First-principles data

compound	system	functional	remark	log10 rate constant (cm3 molecule-1 s-1, 100 °C, high-P limit)	log10 rate constant (cm3 molecule-1 s-1, 200 °C, high-P limit)	log10 rate constant (cm3 molecule-1 s-1, 300 °C, high-P limit)	log10 rate constant (cm3 molecule-1 s-1, 400 °C, high-P limit)
gas-phase reaction Ti(N(CH3)2)4 + SiH(NH2)3 → TiH(N(CH3)2)3 + Si(NH2)3(N(CH3)2)	second reactant: a molecular model of a hydride on nitride; surface modeled: silicon nitride	transition-state theory with Eckart tunneling on r²SCAN-D4//ωB97X-D3(BJ)	not checked against measurements	-24.7	-22.9	-21.7	-20.8
Rh(CO)2 + CH3Cl abstraction channel of the gas-phase RhCl(CO)2 + CH3 reaction	-	transition-state theory with Eckart tunneling on PBE0-D3(BJ)//ωB97X-D3(BJ)	not checked against measurements; the pair may be trapped as a complex	-16.9	-16.2	-15.7	-15.3
gas-phase formation of Mo(SiCl3)Cl3 and HCl from MoCl4 and SiHCl3 by silylation	-	transition-state theory with Eckart tunneling on r²SCAN-D4//ωB97X-D3(BJ) (ωB97X-V for some structures)	not checked against measurements	-33.5	-29.5	-26.8	-24.9
gas-phase formation of Zr(SiH3)F3 and SiH3F from ZrF4 and Si2H6 by silylation	-	transition-state theory with Eckart tunneling on r²SCAN-D4//ωB97X-D3(BJ)	not checked against measurements	-32.4	-28.5	-25.9	-24.0
gas-phase ligand exchange Ir(acac)(cod) + Si2H6 → IrH(cod) + CH3C(O)CHC(CH3)OSiH2SiH3	acac: acetylacetonate, cod: 1,5-cyclooctadiene	transition-state theory with Eckart tunneling on PBE0-D3(BJ)//ωB97X-D3(BJ)	not checked against measurements	-30.1	-25.2	-22.6	-21.4
gas-phase formation of BBr2SiH3 and SiH3Br from BBr3 and Si2H6 by silylation	-	transition-state theory with Eckart tunneling on PBE0-D3(BJ)//ωB97X-D3(BJ)	not checked against measurements	-32.1	-28.4	-26.0	-24.4
the gas-phase oxidative addition Ru(dmbd)(CO)2 + SiH2Cl2 → Ru(SiH2Cl)(dmbd)Cl(CO)2	dmbd: 2,3-dimethylbutadiene	transition-state theory with Eckart tunneling on r²SCAN-D4//ωB97X-D3(BJ)	the same calculation in ωB97M-V missed its lab check on rates; part of the path wasn't followed, so the barrier may be higher; overstated, as the saddle lies below the reactants; may be far slower at low pressure	-16.3	-16.3	-16.2	-16.2
gas-phase formation of Zr(C2H5)Cl3 and Zn(C2H5)Cl from ZrCl4 and Zn(C2H5)2 via ligand exchange	-	transition-state theory with Eckart tunneling on PBE0-D3(BJ)//ωB97X-D3(BJ)	not checked against measurements; overstated, as the saddle lies below the reactants	-13.2	-13.7	-14.0	-14.1
gas-phase silylation MoO2(acac)2 + Si2H6 → MoO2(SiH3)(acac) + SiH3OC(CH3)(CHC(CH3)(O))	acac: acetylacetonate	transition-state theory with Eckart tunneling on PW6B95-D3(BJ)//ωB97X-D3(BJ)	not checked against measurements; part of the path wasn't followed, so the barrier may be higher	-38.6	-33.8	-30.6	-28.3
gas-phase reaction Hf(CH3)2Cp2 + Si(OH)(CH3)(OSiH3)2 → Hf(OSi(CH3)(OSiH3)2)(CH3)2Cp + CpH	second reactant: a molecular model of a silanol beside a methyl; surface modeled: a low-k organosilicate	transition-state theory with Eckart tunneling on ωB97M-V//ωB97X-D3(BJ)	not checked against measurements; part of the path wasn't followed, so the barrier may be higher	-24.8	-23.3	-22.2	-21.5
gas-phase ligand exchange Hf(N(CH3)2)4 + BH3 → HfH(N(CH3)2)3 + BH2N(CH3)2	-	transition-state theory with Eckart tunneling on PBE0-D3(BJ)//ωB97X-D3(BJ)	not checked against measurements; in ωB97M-V at 300 °C it's limited by collisions, so only an upper bound; overstated, as the saddle lies below the reactants; the pair may be trapped as a complex	-9.2	-9.2	-9.1	-9.1
gas-phase reaction Ru(C2H5)Cp(CO) + B(OH)(OSiH3)2 → RuH(OB(OSiH3)2)(C2H5)Cp(CO)	second reactant: a molecular model of boron's hydroxyl; surface modeled: silica	transition-state theory with Eckart tunneling on ωB97M-V//ωB97X-D3(BJ)	not checked against measurements	-27.7	-25.3	-23.7	-22.6